formula, space group, method, superconducting T_c within the isotropic approximation to Eliashberg theory [K]
Ra2AuHg, Fm-3m, isotropic Eliashberg theory in PBEsol, 1.7
KCd2, "Imma, No. 74", isotropic Eliashberg theory in PBEsol, 0.3
Sr2Cd, "I4/mmm, No. 139", isotropic Eliashberg theory in PBEsol, 0.0
Y4SiSb2Br, "I4/mmm, No. 139", isotropic Eliashberg theory in PBEsol, 0.0
ThBi2, "P4/nmm, No. 129", isotropic Eliashberg theory in PBEsol, 0.0
ThRh2Ge2, P4/nmm, isotropic Eliashberg theory in r2SCAN, 3.4
Ac2Cu2Se, R-3m, isotropic Eliashberg theory in PBEsol, 0.2
LaRuBN, "P4/nmm, No. 129", isotropic Eliashberg theory in PBEsol, 4.3